DFT results

Ba2H2BrCl (space group No. 99) | r2SCAN | electron mass (in the ab plane) 0.47 m_e | electron mass (along c) 0.84 m_e
double perovskite Sr2YSbO6 | r2SCAN | electron mass (along b) 0.44 m_e | electron mass (at 9° from the normal to the bc plane) 0.46 m_e | electron mass (at 9° from c) 0.47 m_e
La2Be2SiO7 (space group No. 113) | r2SCAN | electron mass (in the ab plane) 10 m_e | electron mass (along c) 7.9 m_e
orthorhombic sodium amide | r2SCAN | electron mass (along b) 0.39 m_e | electron mass (along a) 0.50 m_e | electron mass (along c) 0.54 m_e
C11H16Cl3N3OV (space group No. 4) | r2SCAN+rVV10 | electron mass (at 11° from a) 30 m_e | electron mass (along b) 50 m_e
Na3SmY2S6 (space group No. 12) | r2SCAN | electron mass (along b) 0.51 m_e | electron mass (along a) 0.51 m_e | electron mass (normal to the ab plane) 0.72 m_e
NaCuZr2Se5 (space group No. 63) | r2SCAN | electron mass (along a) 0.28 m_e | electron mass (along c) 3.7 m_e | electron mass (along b) 13 m_e
KAs2 (space group C2/m) | r2SCAN+rVV10 | electron mass (along b) 0.10 m_e | electron mass (at 16° from c) 0.28 m_e | electron mass (at 16° from the normal to the bc plane) 0.71 m_e
NaPuO2(CO3) (space group No. 194) | r2SCAN | electron mass (in the ab plane) 6.5 m_e
Tl2SrPbO6 (space group No. 146) | r2SCAN | electron mass (in the ab plane) 0.20 m_e | electron mass (along c) 0.21 m_e
ordered Ge0.75Si0.25Te (space group No. 31) | r2SCAN+rVV10 | electron mass (along b) 0.078 m_e | electron mass (along a) 0.078 m_e | electron mass (along c) 0.76 m_e
MnSc2Se2S2 (space group No. 8) | r2SCAN | electron mass (along b) 0.36 m_e | electron mass (at 8° from the normal to the ab plane) 1.5 m_e | electron mass (at 8° from a) 3.6 m_e
CaAg3F6 (space group No. 65) | r2SCAN | electron mass (along b) 10 m_e | electron mass (along a) 11 m_e
BaSr3Bi4O12 (space group No. 1) | r2SCAN | electron mass (at 28° from the normal to the bc plane) 0.29 m_e | electron mass (at 7° from b) 0.48 m_e | electron mass (at 8° from [101]) 0.54 m_e
LiS2 (space group No. 14) | r2SCAN | electron mass (at 11° from the normal to the bc plane) 0.39 m_e | electron mass (at 11° from c) 1.5 m_e | electron mass (along b) 2.3 m_e
CsPdHBr6 (space group No. 2) | r2SCAN+rVV10 | electron mass (at 3° from c) 0.24 m_e | electron mass (at 21° from the normal to the bc plane) 1.4 m_e | electron mass (at 9° from [1−10]) 3.2 m_e
Li5S2Cl (space group No. 14) | r2SCAN | electron mass (along b) 0.41 m_e | electron mass (at 2° from [10−1]) 0.45 m_e | electron mass (at 23° from [101]) 0.72 m_e
Ti(HPO4)2·H2O (space group No. 14) | r2SCAN+rVV10 | electron mass (along a) 3.9 m_e | electron mass (along b) 5.7 m_e
AgBi2US6 (space group No. 146) | r2SCAN+rVV10 | electron mass (in the ab plane) 7.8 m_e | electron mass (along c) 32 m_e
magnesium phosphide (Mg3P2) (space group No. 167) | r2SCAN | electron mass (in the ab plane) 0.74 m_e | electron mass (along c) 0.46 m_e
La2MgN2Cl2 (space group No. 139) | r2SCAN | electron mass (in the ab plane) 2.2 m_e | electron mass (along c) 0.30 m_e
HgPdF4 (space group No. 14) | r2SCAN | electron mass (along b) 0.51 m_e | electron mass (at 18° from [10−1]) 0.53 m_e | electron mass (at 19° from [101]) 0.62 m_e
Sr5Mn2N6 (space group C2/c) | r2SCAN | electron mass (at 6° from the normal to the ab plane) 0.60 m_e | electron mass (at 6° from a) 0.71 m_e | electron mass (along b) 2.0 m_e
K3Ce2NpN6 (space group No. 12) | r2SCAN | electron mass (at 4° from the normal to the ab plane) 19 m_e | electron mass (at 4° from a) 43 m_e
Be2Si2AsP3 (space group No. 5) | r2SCAN | electron mass (at 10° from the normal to the bc plane) 0.26 m_e | electron mass (along b) 0.56 m_e | electron mass (at 10° from c) 0.58 m_e
Sr2YCu2CoO7 (space group No. 69) | r2SCAN+U | electron mass (along a) 0.67 m_e | electron mass (along b) 0.73 m_e
C3H6ClN3O4 (space group No. 36) | r2SCAN+rVV10 | electron mass (along a) 3.9 m_e | electron mass (along c) 5.7 m_e | electron mass (along b) 6.7 m_e
Li2RaP2 (space group I4/mmm) | r2SCAN | electron mass (in the ab plane) 0.32 m_e | electron mass (along c) 2.9 m_e
Rb3La2NpSe6 (space group C2/m) | r2SCAN+rVV10 | electron mass (along b) 0.52 m_e | electron mass (along a) 0.53 m_e | electron mass (normal to the ab plane) 0.72 m_e
Na2CaNpTe4 (space group No. 10) | r2SCAN+rVV10 | electron mass (at 15° from a) 2.0 m_e | electron mass (along b) 3.2 m_e | electron mass (at 15° from the normal to the ab plane) 4.2 m_e
lead(II) arsenate (Pb3(AsO4)2) (space group No. 166) | r2SCAN | electron mass (in the ab plane) 0.59 m_e | electron mass (along c) 0.92 m_e
UGeTe4 (space group No. 36) | r2SCAN+rVV10 | electron mass (along a) 4.3 m_e | electron mass (along c) 5.0 m_e